DFT results

* (11-20)-oriented GaInSb₂ surface [P3m1], t_film = 9.1 Å: PBE VBM depth below vacuum 4.76 eV
* SnSiGe₄N₈ [Pm]: RPBE electron band mass 0.27 m_e
* cubic Laves phase lanthanum dialuminide [Fd-3m]: PBE average DOS within approximately ±0.4 eV of the Fermi level 0.585 states/eV per atom
* AlTaO₄ (aluminum orthotantalate) [C2/m], (100) facet, t_film = 17.4 Å: PBEsol surface energy 1.57 J/m^2